LDA + Kubo-Greenwood on PBEsol geometries predicts that randomly distributed substitutional Si on Co sites in orthorhombic Co2Si (Pnma) (18% of Co sites or 12.0 defects per 100 total sites, initial magnetic moments parallel, no phonons, isotropic average) (remark: may be somewhat high, as the method gives the perfect crystal a resistivity too; the host has few or slow carriers, so it may be off severalfold; any ferromagnetism of this host is weak, and may not be real; a cell changed shape, which a film might not allow) has a residual resistivity of one spin channel alone (spin parallel to the starting moments) of 400 μΩ cm and a residual resistivity of one spin channel alone (spin antiparallel to the starting moments) of 400 μΩ cm.

r²SCAN + Kubo-Greenwood on PBEsol geometries predicts that chemical (antisite) disorder in cubic AlOs (Pm-3m) (Bragg–Williams S = 0.75 (1 perfect order, 0 complete disorder), ferromagnetic initial moments, no thermal vibrations, orientationally averaged) (remark: not checked against measurements; spin-orbit coupling, which is left out, would probably raise it; some moments ended antiparallel, which may not be the lowest order; this functional tends to overestimate metals' moments; relaxed without spin) has a residual resistivity of one spin channel alone (spin parallel to the starting moments) of 310 μΩ cm and a residual resistivity of one spin channel alone (spin antiparallel to the starting moments) of 310 μΩ cm.

PBEsol + Kubo-Greenwood predicts that chemical (antisite) disorder in cubic AlSc (Pm-3m) (Bragg–Williams S = 0.75 (1 perfect order, 0 complete disorder), ferromagnetic initial moments, no thermal vibrations, orientationally averaged) (remark: not checked against measurements; relaxed without spin) has a residual resistivity of one spin channel alone (spin parallel to the starting moments) of 310 μΩ cm and a residual resistivity of one spin channel alone (spin antiparallel to the starting moments) of 300 μΩ cm.